Calculated properties

1. gas-phase dissociative ionization e⁻ + Hf(NEt2)2 → Hf(NEt2) + NEt2⁺ (rearranged) + 2 e⁻: ωB97M-V//ωB97X-D3(BJ) (remark: not checked against measurements) thermochemical threshold energy at 0 K 8.82 eV
2. the gas-phase dissociative electron attachment e⁻ + TiCl(OEt) → Ti(OEt)⁻ + Cl: r2SCAN-D4//ωB97X-D3(BJ) (remark: not checked against measurements) thermochemical threshold energy at 0 K 4.74 eV
3. S in place of Ti at the (011) twin boundary in C54-phase TiSi2, 0.88 solutes/nm², a < b < c setting: r²SCAN (remark: not checked against measurements) segregation energy from the same sort of site in bulk TiSi2 (negative if bound) (most stable site) -0.67 eV
4. a-SiO2 (4.1 OH/nm²), butylsilane adsorbed, supercell area 1.45 nm², p_gas = 10 Pa: transition-state theory on ωB97M-V//r2SCAN+rVV10 (remark: not checked against measurements; one patch of a glass that a learned potential made; the slab has a lower form) log10 of the equilibrium fractional coverage by the intact molecule, ignoring reactions (250 °C) -6.6
5. Ru(0001) with 6.0 Cl per nm² on its terrace, etch step *RuO2Cl + *Cl → RuO2Cl2(g) (the Ru is an adatom, and takes Cl from the terrace), 1.01 nm² cell: r2SCAN+rVV10 (remark: not checked against measurements) reaction energy (to the separated products) 4.73 eV, reaction energy (to the adsorbed products, before desorption) -0.10 eV, desorption energy of the gaseous product 4.83 eV
6. amorphous InGaZnO4 of low density (4.75 g/cm³), O atom (bonded to 1 Ga and 2 Zn; 3.21 Å from the defect) at interstitial H (charge +1; as a hydroxyl; nearest metals Zn at 2.3 Å, Zn at 2.4 Å, In at 2.6 Å, Zn at 2.7 Å and Ga at 2.9 Å): r²SCAN (remark: such values missed their lab check; a learned potential made the glass; the sign means little, as η is near 1) quadrupole coupling C_Q of ¹⁷O -4.87 MHz, field-gradient asymmetry η 0.95
7. layered hexagonal (held flat) AlN with Mg on 12.5% of the cation sites and Sn on 12.5% of the cation sites, stress-free, one quasi-random Al36Mg6Sn6N48 cell: GGA-PBEsol (remark: not checked against measurements) lattice constant a 3.378 Å, lattice constant c 4.297 Å
8. polar orthorhombic (Pca21) ZrO2 with Mg on 9.38% of the cation sites and compensating vacancies on 4.69% of the O sites, stress-free, one quasi-random Zr29Mg3O61 cell, single domain, axis 1 the long one and 3 along the polarization as counted from fluorite: DFT-LDA (remark: not checked against measurements; a more distorted form of the stress-free polar phase is lower) piezoelectric constant e31 2.44 C/m², piezoelectric constant e32 -0.97 C/m², piezoelectric constant e15 0.35 C/m², piezoelectric constant e24 1.25 C/m²
9. 7 at.% F-doped silica glass (SiOF) modeled as Si36F8O68, one H2O molecule, at rest in the lowest-energy site of one cell, centered 2.64 Å from the nearest atom of the pristine glass, shortest contact H–O 1.91 Å: r2SCAN+rVV10 (remark: the glass is a bond-switching model) Bader charge of the molecule 0.00 e, longest bond length in the molecule 0.970 Å, largest displacement of an atom of the glass 0.18 Å, strain energy of the glass 0.09 eV
10. Ir in Fm-3m, freestanding 3.11-nm-thick (111)-oriented thin film, 14 atomic layers thick, top surface covered by an ordered hydrogen overlayer at 7.8 atoms nm⁻²: r²SCAN relaxed interlayer spacing (layers 1 and 2 from the top) 2.192 Å, relaxed interlayer spacing (layers 2 and 3 from the top) 2.226 Å, relaxed interlayer spacing (layers 3 and 4 from the top) 2.228 Å
11. Cu in Fm-3m, pair of boron interstitials, 108-atom host supercell, solutes separated by 4.29 Å, no host atom adjacent to both, 6 copper atoms around each boron: r²SCAN (remark: not checked against measurements; the lone B has another site of nearly the same energy; the interaction reaches far, so further shells and periodic images may matter; may not be converged with the k-mesh) binding energy (positive if they attract) 0.079 eV
12. a-HfO2 (6.7 OH/nm²), reaction [C6H6N]* + Hf(OtBu)4 → OtBu* + [C6H6N]Hf(OtBu)3 (Hf(OtBu)4 = tetrakis(tert-butoxo)hafnium) at a full inhibitor layer of aniline (bound by aniline + OH* → C6H6N* + H2O; 4.2 per nm²), less one molecule per cell,, supercell area 1.19 nm², p_gas = 10 Pa: transition-state theory on r2SCAN+rVV10 (remark: not checked against measurements; an unconfirmed saddle; crowded by its periodic images; one patch of a glass that a learned potential made; with estimated vibrations) log10 of the prefactor of the reaction from the adsorbed state in s⁻¹ (250 °C) 10.9, log10 of the rate constant of the reaction from the adsorbed state in s⁻¹ (250 °C) -6.3
13. RhCl(CO)* → Rh(CO)* + Cl* on Rh(111): harmonic transition-state theory on rev-vdW-DF2 (remark: this method missed its lab check on barriers) log10 of the forward rate constant in s⁻¹ (200 °C) 8.1, log10 of the forward rate constant in s⁻¹ (300 °C) 8.9, log10 of the forward rate constant in s⁻¹ (400 °C) 9.4, log10 of the backward rate constant in s⁻¹ (300 °C, per site at unit coverages) 11.5
14. gas-phase reaction Al(C2H5)I2 → AlHI2 + C2H4: ωB97M-V//PBE0-D3(BJ) (remark: this method missed its lab check on main-group barriers) activation enthalpy at 298 K (one step) 146.0 kJ/mol
15. aqueous HF + Si(OH)(NH2)2(N(SiH3)2) reaction that gives SiF(OH)(NH2)2 + SiH3(NHSiH3), undissociated species, c = 1 mol/L, pure H2O as implicit solvent only: r2SCAN-D4/SMD//B3LYP-D4 (remark: checked against only a few measurements; the continuum hydrates HF too weakly) Gibbs energy of reaction at 25 °C -87.3 kJ/mol
16. diamond cubic Si in Fd-3m, Ta on Si's site, charge 0, spin 1/2, about D2d symmetry, nucleus: Si with 4 Si at 2.36 Å, 8.04 Å from the atom with the most spin, mean of 8 alike: HSE net spin on the atom (in its Voronoi cell) 0.001 electrons
17. one Sc atom on free-standing graphene with a divacancy: r2SCAN+rVV10 (remark: not checked against measurements; leaving the opening costs more) barrier to pass through the sheet from where it lands 1.08 eV
18. amorphous In-Ga-Zn oxide (In:Ga:Zn = 3:1:2), O atom (neighbours Zn at 1.95 Å (which has 4 O), Zn at 2.00 Å (5 O), In at 2.08 Å (5 O), Zn at 2.39 Å (5 O)), defect-free, quenched sample 1, 1 eV broadening, energy scale calibrated to ZnO's measured peak: r2SCAN with a full core hole (remark: not checked against measurements; a learned potential made the glass) peak cross-section of the O K-edge absorption (1st of 3 peaks) 0.83 Mb, peak cross-section of the O K-edge absorption (2nd of 3 peaks) 0.80 Mb, peak cross-section of the O K-edge absorption (3rd of 3 peaks) 0.60 Mb
19. a shorted capacitor of polar (Pca21) Hf0.5Zr0.5O2 (111) between Ti(0001) electrodes, 6 cation planes thick, ordered alloy, hcp Ti strained to fit the film, abrupt single-domain model, polarization counted from cubic fluorite: r2SCAN+rVV10 (remark: not checked against measurements) mean out-of-plane polar cation-anion offset in the bulk 0.17 Å
20. otherwise H-covered Si(001)-2×1, with one C atom in the nearest like top site that isn't bonded to the site, reaction Si2H6(g) → SiH3* + SiH3* (dissociative adsorption) at the two atoms of one dimer (bare Si and bare Si), 2.36 nm² cell: transition-state theory on HSE06-D3(BJ)//r2SCAN+rVV10 with a CCSD(T) cluster correction (remark: r2SCAN+rVV10 missed its lab check on barriers) log10 of the rate constant of crossing the barrier in s⁻¹ (from the adsorbed state, 800 °C) 10.1, log10 of the rate constant of crossing the barrier in s⁻¹ (from the adsorbed state, 1000 °C) 10.5
21. a 2-atom Zn cluster on monolayer WSe2, lowest form found, unreacted with the surface: rev-vdW-DF2 (remark: the same calculation in r2SCAN+rVV10 missed its lab check) binding energy per atom against isolated adatoms (positive if bound) 0.04 eV, energy to detach one atom as an isolated adatom 0.08 eV, energy per atom relative to the bulk metal 0.91 eV, binding energy per atom against free atoms (positive if bound) 0.19 eV
22. gas-phase dissociative ionization e⁻ + InCl2(NEtMe) → InCl2 + NEtMe⁺ (rearranged) + 2 e⁻: ωB97M-V//ωB97X-D3(BJ) (remark: not checked against measurements) thermochemical threshold energy at 0 K 7.57 eV
23. the reaction HCO* → CO* + H* on Si-terminated PtSi(011) (axes b < a < c): harmonic transition-state theory on optB88-vdW//rev-vdW-DF2 (remark: the same calculation in rev-vdW-DF2 missed its lab check on barriers) log10 of the forward rate constant in s⁻¹ (200 °C) 8.1, log10 of the forward rate constant in s⁻¹ (300 °C) 9.3, log10 of the forward rate constant in s⁻¹ (400 °C) 10.1, log10 of the backward rate constant in s⁻¹ (300 °C, per site at unit coverages) 6.4
24. gas-phase reaction Cd(NEt2)2 → Cd(NEt2) + NEt2: a collision-limit estimate on ωB97M-V//PBE0-D3(BJ) (remark: not checked against measurements) log10 of an upper bound on the high-pressure rate constant in s⁻¹ (200 °C) -6.6, log10 of an upper bound on the high-pressure rate constant in s⁻¹ (300 °C) -1.9, log10 of an upper bound on the high-pressure rate constant in s⁻¹ (400 °C) 1.4
25. gas-phase reaction HMe-amd → CH3NC(CH3)NCH2 + H2, HMe-amd: N,N'-dimethylacetamidine: CCSD(T)//PBE0-D3(BJ) (remark: not checked against measurements) reaction enthalpy at 298 K 128.9 kJ/mol
26. V_O defect in amorphous Ga-Zn oxide, Ga/Zn = 1/2, averaged across samples: HISS (remark: a learned potential made the glass; not checked against measurements) transition level below conduction band (+2/0, between each charge's most stable site) 0.42 eV
27. substitutional N at the O site in a-InGaZnO with In:Ga:Zn = 10:1:1, O site, host d(O–In) = 2.15, 2.15, 2.21, 2.21 Å, EF = E_CBM, μ = ½E(N2) and ½E(O2): HISS (remark: a learned potential made the glass; not checked against measurements, and a related check on crystals missed; a single hole may be bound too weakly; one site in one model) formation energy (charge 0) 5.14 eV
28. MoCl5* → MoCl4* + Cl* on Mo(110) precovered with 5.3 H/nm², slab cell with a surface area of 1.12 nm²: r2SCAN+rVV10//rev-vdW-DF2 (remark: the same calculation in rev-vdW-DF2 missed its lab check on clean surfaces' barriers; the clean surface's value is doubtful; further bonds break past the saddle) energy of the transition state less that on the clean surface, both relative to the gas -0.07 eV
29. bulk InAs (F-43m) in which 3.7% of the arsenic sites are occupied by silicon (impurity density 6.6×10²⁰ cm⁻³), neutral dopants in a periodic supercell, lattice constants fixed at the undoped r2SCAN+rVV10 values, without SOC: r²SCAN (remark: not checked against measurements) Fermi level below the valence band edge (undoped host with as many holes in rigid bands) 0.203 eV, density of states at the Fermi level (undoped host with as many holes in rigid bands) 5e+21 per eV per cm³
30. isolated neutral Na–Ar diatomic system, lowest-energy electronic solution found, interaction potential in units of the bare nucleus–nucleus Coulomb energy: scalar-relativistic r2SCAN (remark: not checked against measurements) screening function (0.9 Å apart) 0.0253, screening function (1 Å apart) 0.0201, screening function (1.1 Å apart) 0.0162, screening function (1.2 Å apart) 0.0128, screening function (1.3 Å apart) 0.00984, screening function (1.4 Å apart) 0.00739
31. otherwise clean GaAs(001)-β2(2×4), reaction AsH3(g) + CH3* → AsH2* + CH4(g) (exchange with a surface group; the molecule's H atom bonds to the surface group's C atom, and the rest of the molecule stays on the surface) at a surface Ga atom at the trench's edge, a neighbouring As bears H, 2.55 nm² cell: rev-vdW-DF2//r2SCAN+rVV10 (remark: not checked against measurements) activation barrier (from the adsorbed state) 1.31 eV, transition-state energy (relative to the separated reactants) 0.83 eV, reverse barrier (from the adsorbed products) 1.34 eV
32. antiperovskite Y3TlC, relaxed using the r2SCAN functional: HSE06 + Boltzmann transport with a constant mean free path (remark: the same calculation in r2SCAN missed its lab check; its Fermi surface is small, so slight doping could change this greatly) apparent carrier density from the size of the mean Hall coefficient at 295 K 0.0231 ×10²² cm⁻³, Hall mobility at 295 K per nm of mean free path 7.99 cm²/(V s)